Calculated properties

| crystal | space group | case | theory | remark | E_f [eV per atom] |
|---|---|---|---|---|---|
| BaSrAu2S2H2 | P4mm | - | r2SCAN meta-GGA | - | -0.8 |
| YSc4Ni5 | P4/mmm | - | DFT (PBEsol) | - | -0.5 |
| Co1 Ni1 Zr2 | Amm2 | - | RPA@r2SCAN | - | -0.4 |
| Ni1 Sb2 U1 | P4/nmm | - | DFT-LDA | not the ground state | -0.3 |
| Ba1 Fe1 O6 Sb1 | P312 | FM spin arrangement | SCAN | doubtful: it includes the strain energy of another functional's geometry | -1.9 |
| Ag1 Cu1 | P4/mmm | - | HSE06 hybrid DFT | doubtful: it includes the strain energy of another functional's geometry | 0.1 |
| BaAg2 | P6/mmm | - | PBEsol+D3(BJ) | - | -0.2 |
| As6 Bi1 Na3 Se12 | P3̄ | - | PET-OMat-S (machine-learned potential) | - | -0.4 |
| TaSn2S2Se4 | C2/m | - | HSE06+D3(BJ) | doubtful: it includes the strain energy of another functional's geometry | -0.6 |
| Au1 O3 Se1 | P2₁/m | - | DFT (PBEsol) | doubtful | -0.3 |
| Bi4 Br2 O6 Sr1 | I4/mmm | - | optB86b-vdW | doubtful: it includes the strain energy of another functional's geometry | -1.6 |
| Al1 Ir1 Rh1 Zn1 | P4̄3m | - | HSE06 hybrid DFT | doubtful: it includes the strain energy of another functional's geometry | -0.9 |
| Cr5 Nb1 W4 | P4/mmm | - | PET-OMat-S (machine-learned potential) | - | 0.0 |
| Hf3PtSe8 | P-1 | P-1 order | PET-OMAD-S+D3(BJ) (machine-learned potential) | - | -1.0 |
| C2 La1 Ru1 | P4₁ | - | PET-OMat-S (machine-learned potential) | - | -0.2 |
| ordered In₀.₆₂₅Ga₀.₃₇₅As | Pmm2 | Pmm2 ordering, 38% unlike pairs | SevenNet-l3i5 (machine-learned potential) | - | -0.3 |